rhombohedral Sn3SiGe4 (No. 160) was studied in GGA-PBEsol, where its D(E) averaged from about 0.2 eV below to about 0.2 eV above EF equals 0.147 states/eV per atom.

tetragonal NbNi2Mg (No. 123) (same cell size and shape as NbNi2In) was studied in GGA-PBEsol, where its D(E) averaged from about 0.2 eV below to about 0.2 eV above EF equals 0.650 states/eV per atom, its average Fermi velocity equals 3.430 10⁵ m/s, its Drude plasma energy ħω_p averaged over directions equals 4.170 eV, its intraband plasma frequency ωp (E ∥ ab) equals 4.171 eV, its c-axis Drude plasma frequency equals 4.169 eV and its ρ × λ (directional average) equals 13.22 10⁻¹⁶ Ω m².

Y2InAl (Amm2) was studied in LDA, where its D(E) averaged from about 0.2 eV below to about 0.2 eV above EF equals 0.931 states/eV per atom.

cubic Ba3SnN (No. 221) was studied in LAK, where its D(E) averaged from about 0.2 eV below to about 0.2 eV above EF equals 1.483 states/eV per atom.

hexagonal TiCu2Al (No. 194) was studied in GGA-PBEsol, where its D(E) averaged from about 0.2 eV below to about 0.2 eV above EF equals 0.432 states/eV per atom, its Voigt–Reuss–Hill shear modulus equals 79.27 GPa, its E_VRH equals 201.0 GPa, its single-crystal elastic constant C11 equals 259.0 GPa, its single-crystal elastic constant C12 equals 103.0 GPa and its single-crystal elastic constant C13 equals 73.18 GPa.

ThSi2-type YSi2 (I41/amd) was studied in SCAN+rVV10, where its D(E) averaged from about 0.2 eV below to about 0.2 eV above EF equals 0.363 states/eV per atom.

Within r2SCAN+SOC, orthorhombic PdIrGeSi (No. 65) is found to have a D(E) averaged from about 0.2 eV below to about 0.2 eV above EF of 0.341 states/eV per atom.

CaPtPb2O6 (Cmmm) (+4.5% uniaxial strain along [100]) was studied in MS-B86bl (remark: doubtful: the average over energy may be far from the value at the Fermi level itself, and can even change the other way), where its D(E) averaged from about 0.2 eV below to about 0.2 eV above EF equals 0.283 states/eV per atom.